Simulation summary

crystal; space group; observed; functional; result
Be3ZnTe4; P-4m2; -; r2SCAN; incompressibility 57 GPa
RuO2 (ruthenium dioxide); I-42d; RuO2 (P42/mnm): density = 7 g/cm³, cohesive energy = 5.02 eV per atom (heats of formation); r2SCAN; "ρ_calc 4.83 g cm⁻³; energy relative to competing phases 537 meV/atom; energy of cohesion 4.65 eV atom⁻¹; total density of states (TDOS) at EF 0.28 per eV per atom"